Task: estimate the HSE result for orthorhombic Ru₂CuAl₃ (Pmma).
Answer: density of states within about 0.4 eV of the Fermi level 0.335 states/eV per atom

Q: What does DFT-LDA give for an O atom occupying a N lattice site (site 4 of 5) in monoclinic In₃Ga₃N₅As (Cm) (1 in 15)?
A: The density of states within about 0.4 eV of the Fermi level is 0.060 states/eV per atom.

Q: What does r²SCAN+SOC give for a Zr atom occupying a Ti lattice site (13-fold site) in tetragonal Ti₄MnAu₃ (P4/mmm) (25% Zr)?
A: The density of states within about 0.4 eV of the Fermi level is 0.766 states/eV per atom, the net spin moment of the cell is 1.968 μB, the largest spin moment on one atom is 0.772 μB and the largest orbital moment on one atom, in size is 0.007 μB.

Task: estimate the r²SCAN+SOC result for a neutral La-site vacancy (11-fold site) in monoclinic La₂AgGa₂ (C2/m) (30-atom cell).
Answer: density of states within about 0.4 eV of the Fermi level 0.735 states/eV per atom

Q: What does vdW-DF2 give for an Ag atom occupying a Zn lattice site in tetragonal Y₂CuZnAs₂O₂ (P4̄m2) (1 in 4)?
A: The density of states within about 0.4 eV of the Fermi level is 0.257 states/eV per atom.

Q: What does DFT-LDA give for a neutral C-site vacancy (next to 3 Si) in triclinic Sn₂Si₄C₃Ge₃ (P1) (24-atom cell)?
A: The density of states within about 0.4 eV of the Fermi level is 0.199 states/eV per atom.

Task: estimate the r²SCAN+rVV10 result for an O atom occupying a N lattice site (next to 2 Hf, 2 Ta and 2 Zr) in monoclinic HfZr₃Ta₂N₆ (Cm) (1 in 18).
Answer: density of states within about 0.4 eV of the Fermi level 0.338 states/eV per atom

Q: What does GGA-PBEsol give for a neutral Se vacancy (next to 1 Al and 1 Ga) in In4Ga3AlSe8 (P-42m) (32-atom cell)?
A: The density of states within about 0.4 eV of the Fermi level is 0.144 states/eV per atom.

Q: What does vdW-DF3-opt2 give for orthorhombic V₆Cr₂Mo₃In (Immm)?
A: The density of states within about 0.4 eV of the Fermi level is 0.838 states/eV per atom.

Task: estimate the GGA-PBEsol result for La2Au4Al3Si (P-4m2).
Answer: density of states within about 0.4 eV of the Fermi level 0.507 states/eV per atom

Q: What does GGA-PBEsol give for Li substituting for Mg in CaMg2Pt (Pnma) (1 in 16)?
A: The density of states within about 0.4 eV of the Fermi level is 0.482 states/eV per atom.

Q: What does r²SCAN give for a neutral Co-site vacancy (next to 4 Ag, 6 Co and 2 Ni) in monoclinic Co₄Ni₃Ag (P2/m) (32-atom cell)?
A: The density of states within about 0.4 eV of the Fermi level is 0.869 states/eV per atom, the spin polarisation near the Fermi level is -67.76 %, the net spin moment of the cell is 36.84 μB and the largest spin moment on one atom is 2.043 μB.

Task: estimate the r²SCAN result for a Ta atom occupying a Hf lattice site in rhombohedral Hf₂Cr₃Mn (R3̄m) (1 in 8).
Answer: density of states within about 0.4 eV of the Fermi level 0.765 states/eV per atom

Task: estimate the r²SCAN result for an Y atom occupying a Ti lattice site in hexagonal Ti₃Se₄ (P6₃/m) (1 in 12).
Answer: density of states within about 0.4 eV of the Fermi level 0.640 states/eV per atom

Q: What does mTASK give for Sc2InHf2N5 (C2/m)?
A: The density of states within about 0.4 eV of the Fermi level is 0.204 states/eV per atom.

Task: estimate the rVV10 result for orthorhombic TaWSe₄ (Pmma).
Answer: density of states within about 0.4 eV of the Fermi level 0.518 states/eV per atom

Q: What does HISS give for monoclinic Sr₃Pt₇Au₂ (C2/m)?
A: The density of states within about 0.4 eV of the Fermi level is 0.388 states/eV per atom.

Task: estimate the GGA-PBEsol result for the neutral Ne interstitial in monoclinic Sc₅Pd₄Ge₆ (C2/m) (30-atom cell).
Answer: density of states within about 0.4 eV of the Fermi level 0.339 states/eV per atom

Q: What does r²SCAN give for a neutral native Zr interstitial in tetragonal Zr₄Ag (I4/mmm) (25-atom cell)?
A: The density of states within about 0.4 eV of the Fermi level is 0.996 states/eV per atom.

Task: estimate the r²SCAN+SOC result for rhombohedral SrMg₂Rh (R3m).
Answer: density of states within about 0.4 eV of the Fermi level 0.472 states/eV per atom

Task: estimate the mBEEF result for trigonal CV₂ (P3̄m1).
Answer: density of states within about 0.4 eV of the Fermi level 0.530 states/eV per atom

Q: What does BEEF-vdW give for an Au atom occupying a Cu lattice site (5-fold site) in orthorhombic Sr₂AgCu₃P₄ (C222) (1 in 9)?
A: The density of states within about 0.4 eV of the Fermi level is 0.363 states/eV per atom.

Task: estimate the r²SCAN result for a neutral Al antisite on the Nb site in hexagonal NbMoAlC (P6₃mc) (32-atom cell).
Answer: density of states within about 0.4 eV of the Fermi level 0.410 states/eV per atom

Q: What does GGA-PBEsol give for Mn4GaGe (Cmcm)?
A: The density of states within about 0.4 eV of the Fermi level is 0.975 states/eV per atom, the spin polarisation near the Fermi level is 17.90 % and the largest spin moment on one atom is 2.263 μB.

Task: estimate the GGA-PBEsol result for As substituting for Se (next to 3 Li, 2 Mn and 1 Sc) in Li2ScMnSe4 (P2/m) (1 in 16).
Answer: density of states within about 0.4 eV of the Fermi level 0.226 states/eV per atom, spin polarisation near the Fermi level 68.15 %, net spin moment of the cell 15 μB and largest spin moment on one atom 3.841 μB

Q: What does r²SCAN give for rhombohedral In₃Se₂ (R3̄m)?
A: The density of states within about 0.4 eV of the Fermi level is 0.252 states/eV per atom.

Q: What does HSE give for a Cl atom occupying a Se lattice site in tetragonal Co₂AuSe₄ (I4₁/amd) (1 in 16)?
A: The density of states within about 0.4 eV of the Fermi level is 0.244 states/eV per atom.

Task: estimate the rVV10 result for a neutral native Mo interstitial in monoclinic TaMoS₂Te₂ (Pm) (24-atom cell) (remark: doubtful: the cells may differ in a second way, such as a distortion that only some of them made, so their differences needn't come from the stated change).
Answer: density of states within about 0.4 eV of the Fermi level 0.443 states/eV per atom

Task: estimate the HSE result for a neutral Au-on-Ir antisite (site 1 of 3) in Ir5AuZn6 (Immm) (24-atom cell).
Answer: density of states within about 0.4 eV of the Fermi level 0.235 states/eV per atom

Task: estimate the r²SCAN result for a neutral Mo-site vacancy in tetragonal MoCo₂Ni (I4/mmm) (32-atom cell).
Answer: density of states within about 0.4 eV of the Fermi level 0.941 states/eV per atom, spin polarisation near the Fermi level -32.78 %, net spin moment of the cell 16.18 μB and largest spin moment on one atom 1.559 μB

Q: What does HSE give for a neutral Cu-site vacancy (site 2 of 3) in tetragonal Sr₂Cu₄AlGe₃ (P4̄m2) (30-atom cell)?
A: The density of states within about 0.4 eV of the Fermi level is 0.372 states/eV per atom.

Task: estimate the BLYP result for a Si atom occupying an Al lattice site in tetragonal Ni₂AlO₄ (I4₁/amd) (1 in 4).
Answer: density of states within about 0.4 eV of the Fermi level 0.557 states/eV per atom, spin polarisation near the Fermi level 46.78 %, net spin moment of the cell 13.22 μB and largest spin moment on one atom 1.343 μB